* gaseous WCl5(AsH3), name: (arsine)pentachlorotungsten: ωB97X-D3(BJ) net atomic charge of tungsten in the Hirshfeld scheme 0.42 e, min. signed Hirshfeld charge on one Cl atom -0.19 e, most positive Hirshfeld charge on a single Cl atom -0.10 e, Hirshfeld charge on the arsine ligand 0.29 e, Hirshfeld spin population ρ_spin(W) 0.73, minimum Hirshfeld spin population on any Cl atom -0.01
* monoclinic β polymorph of Ga₂O₃ (C2/m) with O-site Se doping (site fraction 2.78%, dopant density 1.6×10²¹/cm³), periodic array of neutral dopants, site beside 3 Ga (1 of them tetrahedral), at the undoped r2SCAN lattice, no spin-orbit coupling: r2SCAN (remark: not checked against measurements) shift of the lowest VBM sublevel (doped − undoped) -0.132 eV, spectral weight carried by the lowest component of the split valence band maximum 59 %, doping-induced shift of the second-lowest sublevel of the split valence band edge -0.074 eV, spectral weight carried by the second-lowest component of the split valence band maximum 11 %, shift on doping of the third-lowest level into which the valence band edge splits 0.777 eV, spectral weight of the third-lowest level into which the valence band edge splits 15 %
* amorphous Al₂O₃ surface with an OH density of 7.2 nm⁻², reaction O-H* + HfCl4 → O-HfCl3* + HCl at a full inhibitor layer of ethanol (bound by EtOH + OH* → C2H5O* + H2O; 5.4 per nm²), in-plane cell area 1.11 nm²: rev-vdW-DF2//r²SCAN+rVV10 (remark: not checked against measurements; one patch of a glass that a learned potential made; the slab has a lower form) energy of the transition state with respect to the separated reactants 0.35 eV, activation barrier from the adsorbed state 1.02 eV, change in transition-state energy on inhibition, inhibited minus uninhibited, most favourable site on each surface 1.67 eV, reaction energy with the products still adsorbed, referenced to the separated reactants 0.31 eV, ΔEr for non-interacting reactants going to non-interacting products 0.20 eV
* ZrO₂:(Sc,F) in the polar Pca2₁ phase, 6.25% cation-site Sc and 3.12% anion-site F, σ = 0, Zr₃₀Sc₂O₆₂F₂ SQS (one configuration), monodomain, direction 1 = longest axis, direction 3 = +P defined from the fluorite structure: LDA (remark: not checked against measurements) stiffness tensor element c11 396 GPa, stiffness tensor element c22 386 GPa, stiffness tensor element c33 373 GPa, stiffness tensor element c23 132 GPa, stiffness tensor element c13 125 GPa, stiffness tensor element c12 162 GPa
* the gas-phase reaction Ti(iPr)Cl3 → TiCl3 + iPr: CCSD(T)//PBE0-D3(BJ) BDE at 298 K 214.6 kJ mol⁻¹
* the aqueous equilibrium [CdF(H2O)5]⁺ + F⁻ ⇌ [CdF2(H2O)4] + H2O: r²SCAN-D4/SMD//B3LYP-D4 with 12 explicit outer waters (remark: the same calculation in ωB97M-V/SMD missed its lab check; the method's mean absolute error on like measurements is 1.9 log units) binding constant expressed as log10 K at 25 °C -2.7
* (101̄4) NiCl₂ surface, reaction Ni(dmae)* + Cl* → Ni vacancy + NiCl(dmae)(g) (dmae = 2-dimethylaminoethoxide) at a top Ni atom (originally bonded to 5 Cl), 1.44 nm² slab cell: HSE06-D3(BJ)//r²SCAN+rVV10 (remark: not checked against measurements) desorption energy (E_des) of the etch product 3.59 eV
* BuSH adsorbed on TiN(111), with a full layer of O in the places of the next N, and H on one O in three, coverage 1.08 × 10¹⁴ cm⁻², molecular state: vdW-DF2 (remark: not checked against measurements; an idealized termination) adsorbate binding energy Eb (more negative = stronger binding) -0.74 eV
* am-InGaZnO₄, Ga atom (bonded to 4 O; 3.62 Å from the defect) at an O vacancy (charge 0; the missing O was bonded to 2 In and 1 Zn; nearest metals In at 1.8 Å, In at 1.8 Å, Zn at 2.9 Å, Zn at 3.4 Å and Ga at 3.6 Å): LAK on r²SCAN geometries (remark: such values missed their lab check; a learned potential made the glass) ⁷¹Ga QCC (C_Q) 16.0 MHz
* β-gallium(III) oxide (C2/m), Gaᵢ, charge +3, on the Ga site with 6 O at 1.94 to 2.08 Å, atom: Ga with 4 O at 1.78 to 1.99 Å, part of the defect: HSE06 ΔSCF on r²SCAN geometries (remark: such values missed their lab check, which had only other elements) Ga 2p core-level binding energy shift relative to the average over Ga sites in the perfect crystal 2.01 eV
* zinc blende Al0.67Sc0.33N with Mg on 8.33% of the cation sites and Hf on 8.33% of the cation sites, stress-free, one quasi-random Al24Sc16Hf4Mg4N48 cell: HSE06 on r²SCAN+rVV10 geometries (remark: not checked against measurements) VBM relative to wurtzite, aligned at the anions -0.04 eV, ΔEc relative to wurtzite (anion-aligned) -0.37 eV
* near-interface Si dangling bond (back bonds: 2 Si, 1 O) in HfO₂ on Si(001), 0.6 Å into the Si from interface 2, the lower (001) face of Si against HfO2, total charge 0, reaction: Si-H → bare Si + H in a nearby bond: RPBE + transition-state theory with a kT/h prefactor (remark: one path at one site in one model; the same calculation in HSE06 missed its lab check) decadic logarithm of the forward rate constant in 1/s, corrected for zero-point energy, at 125 °C -17.2, decadic logarithm of the forward rate constant in 1/s, corrected for zero-point energy, at 400 °C -4.6, common logarithm of the zero-point-corrected back-reaction rate in s⁻¹ at 125 °C 8.3, common logarithm of the zero-point-corrected back-reaction rate in s⁻¹ at 400 °C 10.4
* zinc blende AlN with Mg on 25% of the cation sites and Hf on 25% of the cation sites, stress-free, one quasi-random Al24Mg12Hf12N48 cell: PBEsol (remark: not checked against measurements) lattice parameter a 4.594 Å
* clean Si0.75Ge0.25(001)-2×1, band of the Si-H stretch of SiH2 bonded to two Si (2 modes per cell) at the reacting site after the step Si2H6(g) → Si2H5* + H* (at the two atoms of one dimer (bare Si and bare Si)), 2.4 nm² per periodic cell: PBEsol (remark: not checked against measurements; the product may have lower forms; rough, from few k-points) infrared band strength per cell, summed over the two in-plane axes 83 km/mol
* Si substituting for Co at the coincidence interface of B20 CoSi(001) with bcc Ta(110), 1 antisite per 1.15 nm², 6:15 surface-cell coincidence, twist 1°, Ta strain 2.7% and -3.2%: r2SCAN (remark: not checked against measurements; an idealized interface, with no sites tried inside the Ta; the host has moments that may be an artifact; the interface was relaxed in a higher electronic state; the conductor would break within itself first) free-surface segregation energy from a substitutional site in bulk CoSi (negative if bound) (antisite atom on the Ta fracture surface) -2.60 eV
* hydroxylated wz-ZnO(0001) (5.6 μ-OH nm⁻²), surface Zn atom (bonded to 5 O; 1.1 Å below the adsorbate-free surface's top heavy atom; one of 2 alike) beside intact adsorbed aniline, at a coverage of 0.92/nm²: r²SCAN ΔSCF on r²SCAN+rVV10 geometries (remark: the slab has an unscreened polarization field; the slab's own field lowers the top's lines by roughly 0.2 eV against the substrate's; a bond of the surface opens) Zn 2p3/2 core-level shift with respect to the substrate line -0.03 eV, initial-state Zn 2p3/2 chemical shift referenced to the substrate signal -0.37 eV
* gaseous SiF2Br, name: bromodifluorosilyl radical: ωB97X-D3(BJ) harm. freq. (mode 1/6, ascending) 185 cm^-1, harm. freq. (mode 2/6, ascending) 224 cm^-1, harm. freq. (mode 3/6, ascending) 339 cm^-1, harm. freq. (mode 4/6, ascending) 465 cm^-1, harm. freq. (mode 5/6, ascending) 869 cm^-1, harm. freq. (mode 6/6, ascending) 940 cm^-1
* amorphous HfO2 with 6.7 OH per nm², after replacing 3.3 OH per nm² by Cl, 1.20 nm² cell: r²SCAN+rVV10 (remark: a rebuilt layer, which a real surface needn't reach; one patch of a glass that a learned potential made) change in the vacuum level from the unmodified surface, with potentials aligned deep in the slab 1.42 eV
* molybdenum (Im3̄m), Mg_Mo: r²SCAN + defect scattering theory specific residual resistivity (dilute limit) 4.15 μΩ cm per at.%
* pristine Cu(111), reaction HfCp(NMe2)3 → C11H22HfN3* + H* (by C-H scission; HfCp(NMe2)3 = (cyclopentadienyl)tris(dimethylamido)hafnium) at a full inhibitor layer of CF3COOH (bound by CF3COOH → C2O2F3* + ½ H2; 6.1 per nm²), in-plane cell area 1.48 nm²: optB88-vdW//r²SCAN+rVV10 (remark: not checked against measurements; a surface atom is drawn up, over an unknown barrier; the inhibitors move aside, over an unknown barrier) reaction energy with the products still adsorbed, referenced to the separated reactants 0.71 eV
* α-cristobalite SiO2(101) with 4.9 single silanols per nm², band of the bend of OH bonded to Hf (2 modes per cell) at the reacting site after the step Hf-O-H* + SiH3(NiPr2) → Hf-O-SiH3* + HNiPr2 (earlier: HfCl4 binds at O-H and loses Cl as HCl, then H2O replaces the grafted group's Cl with OH, releasing HCl (three times)), 1.6 nm² cell: PBEsol (remark: not checked against measurements; the product may have lower forms; less sure, as it couples to atoms that were held) absolute IR intensity A per cell (E-field perpendicular to the surface) 20 km/mol
* the bcc W(110) / 3.5 O atoms per nm² / bcc W(110) junction, listed from the bottom up, close-packed rows parallel: r2SCAN (remark: this method missed its lab check; an idealized interface; the parted faces rebuild) separation energy per unit area at the weakest plane 5.27 J/m2
* the reaction cyclo[C(CH2CH3)(SiI3)CHCHCHCH]* → (EtCp)* + SiI3* on Ni/Si-terminated NiSi(111): harmonic transition-state theory on RPBE//rev-vdW-DF2 (remark: the saddle is mainly another motion than the bond's breaking; further bonds break past the saddle) 200 °C forward rate constant, log10(k/s⁻¹) 3.7, 300 °C forward rate constant, log10(k/s⁻¹) 5.5, 400 °C forward rate constant, log10(k/s⁻¹) 6.7, 300 °C reverse rate constant per site at unit coverages, log10(k/s⁻¹) -7.6, reactive sticking coefficient at 300 °C (log10) -14.8
* gaseous OsBr2, name: osmium dibromide: ωB97X-D3(BJ) osmium–bromine distance (centre to ligand) 2.353 Å, θ_Br-Os-Br 180 °